DFT results

Calculations on Cu1 Dy3 Se7 Sn1 (P63) with r2SCAN yield a mean atomic volume of 24.3 Å³ per atom. Calculations on RaYbCuS3 (Cmcm) with r2SCAN yield a mean atomic volume of 23.7 Å³ per atom. With r2SCAN, we obtain for MgCrIn5 (P4/mmm) a mean atomic volume of 23.8 Å³ per atom. Calculations on Nb1 Ta1 Zn1 (Cmme) with r2SCAN yield a mean atomic volume of 16.9 Å³ per atom.